formula  space group  functional  result  measured
AgNiCo4S8  F-43m  r2SCAN  enthalpy of formation -0.46 eV atom⁻¹  -
Zn2Ga2S5  C2  r2SCAN  enthalpy of formation -0.87 eV atom⁻¹  -
Ca2MgSn2S5  R-3m  r2SCAN+rVV10  mass per unit volume 3.70 g/cm³; decomposition energy (negative if stable) 93 meV per atom; cohesive energy of the solid 4.31 eV atom⁻¹  -
RbPt3In5Ga  Pmmn  r2SCAN  net spin moment 0.00 μB/atom  -
LiSr2IrO6  P1  HSE06  calculated band gap Eg 0.72 eV  -
Nb3Mn2Si3  Cmcm  r2SCAN  mass per unit volume 6.73 g/cm³; decomposition energy (negative if stable) 65 meV per atom; cohesive energy of the solid 5.53 eV atom⁻¹; DOS(EF) 0.51 per eV per atom  -
V3O4  Fd-3m  r2SCAN  mean atomic volume 10.7 A^3/atom  -
Ti3Al6Ge  Cmmm  PBEsol  net spin moment 0.00 μB/atom  -
Rb4Cd2WO2F10(0 0 1)  Pm  r2SCAN+rVV10  surface formation energy 0.39 J/m2  -
CsIr4Ge3  P4/mmm  r2SCAN  mass per unit volume 10.82 g/cm³; cohesive energy of the solid 5.29 eV atom⁻¹; DOS(EF) 0.303 per eV per atom  -
germanium(II) sulfide  P21/m  r2SCAN+rVV10  mass per unit volume 4.17 g/cm³; decomposition energy (negative if stable) 36 meV per atom; cohesive energy of the solid 3.83 eV atom⁻¹  GeS (Pnma): cohesive energy = 715 kJ/mol (heats of formation); GeS (amorphous): density = 3.31 g/cm³ (red-brown form, specific gravity)
lanthanum dimolybdate  P-1  r2SCAN+U  bulk elastic modulus 95 GPa  -